Computed values

HSE06@PBE run on GeSn2ZnO4 (space group P4/nmm) finished: calculated minimum direct band gap = 1.686 eV